Simulation summary

compound  case  functional  remark  N 1s EB(defective) − EB(pristine) in the initial-state picture for an atom 1.4 Å from the defect centre [eV]  N 1s BE(defective) − BE(pristine), initial state only, 2-atom mean for the lower-valued of 2 kinds of site at 2.0 Å from the defect centre [eV]  initial-state ΔEB(N 1s) w.r.t. perfect crystal (one atom at r = 2.0 Å from defect center, higher-valued of 2 site types at this r) [eV]  N 1s EB(defective) − EB(pristine) in the initial-state picture for an atom 3.0 Å from the defect centre [eV]  initial-state N 1s core-level binding-energy shift relative to the perfect crystal, averaged over 2 atoms 3.2 Å from the defect center [eV]
beta-trisilicon tetranitride  vacancy–H complex (v_Si–H_i), defect charge of -3  DFT (r2SCAN)  such values missed their lab check  -2.00  -3.87  -3.66  -1.45  -1.45